Simulation summary

formula  system  method  remark  U_eff = E(q+1) + E(q−1) − 2E(q) at q = +1 [eV]  U_eff = E(q+1) + E(q−1) − 2E(q) at q = 0 [eV]
a C vacancy near the interface of SiO2 on 4H-SiC(1-100)  5.6 Å into the 4H-SiC from interface 1, at a site bonded to 4 Si  r2SCAN  one site in one model; the same calculation in HSE06 missed its lab check  0.32  0.79